Calculated properties

PBE gives HfTiVN3 in P3m1, no. 156 (remark: doubtful) a ρ of 8.740 g/cm3, a mean nearest-neighbour distance of 2.144 Å, an a of 3.080 Å, a c of 7.384 Å and a mean distance between the vanadium site and the 6 closest atoms of 2.126 Å.